Calculated properties

1. C at a subsurface interstitial site of the Si/Ti-terminated Ti₅Si₃(0001) surface, areal carbon concentration 2.1 nm⁻², lowest-energy configuration with the atom 2.15–4.3 Å below the surface: rev-vdW-DF2 lowest of three vibrational eigenfrequencies with only the C atom free to move 525 cm-1, second lowest of the three C normal-mode frequencies in a rigid host 540 cm-1, highest of the three vibrational frequencies of C (host atoms fixed) 541 cm-1
2. additional C atom in a-TaC, in one cell, at the highest saddle of the easiest endless path, with nearby atoms C 1.46, Ta 2.01, Ta 2.04, Ta 2.11 Å away: r2SCAN (remark: a learned potential made the glass; no mode is imaginary here, as the unstable one also moves the host) vibration frequency of the softest of the three carbon modes in a static host 240 cm-1, middle of the three C normal-mode frequencies in a rigid host 782 cm-1, highest of the three C vibrational frequencies with host atoms fixed 826 cm-1
3. an extra C atom in amorphous Ta50N32O18, in one cell, at the most stable site, with nearby atoms Ta 2.09, Ta 2.10, Ta 2.20, Ta 2.21, Ta 2.22, Ta 2.27 Å away: r2SCAN (remark: a most stable site has a host atom moved to another place, and a lower one may have been missed; a learned potential made the glass) vibration frequency of the softest of the three carbon modes in a static host 595 cm-1, middle of the three C normal-mode frequencies in a rigid host 640 cm-1, highest of the three C vibrational frequencies with host atoms fixed 775 cm-1